Simulation summary

CaSr2Cl6 (P-62m) by the Bethe-Salpeter equation (on r2SCAN's bands) => binding energy of the lowest singlet exciton by the Bethe-Salpeter equation 0.638 eV, height of the first bright exciton above the lowest singlet 0.000 meV, total oscillator strength of the first bright exciton 0.37 per nm³, best-polarised oscillator strength of the first bright exciton 0.6 per nm³, height of the lowest singlet exciton above the lowest triplet 36.9 meV
Mg4NF5 (Cmmm) by the Bethe-Salpeter equation (on r2SCAN's bands) => binding energy of the lowest singlet exciton by the Bethe-Salpeter equation 0.940 eV, height of the first bright exciton above the lowest singlet 0.000 meV, total oscillator strength of the first bright exciton 0.74 per nm³, best-polarised oscillator strength of the first bright exciton 2.2 per nm³, height of the lowest singlet exciton above the lowest triplet 182.4 meV